## theta-alumina, (100) surface plane, 11.5 Å thick
r2SCAN results
IP: 7.22 eV